Formula & Symmetry & System & Theory & Result & observed \\
\hline
TiO2 & Pna21 & +1% uniaxial strain along [010] & DFT-HSE06 & computed band gap 4.95 eV & TiO2 (TiO2(B)): band gap 3.0 eV (n-type) \\
MgCu2SiTe3Se & Cm & - & SevenNet-0 (machine-learned potential) & volume 26.8 Å³ per atom & - \\
monoclinic Cs$_2$Ga$_2$BiAsO & Cm & - & DFT-HSE06 & volume 30.1 Å³ per atom & - \\
rhombohedral MgAl$_2$HfO$_6$ & R3 & - & DFT-PBEsol & static dielectric constant 13.1 & - \\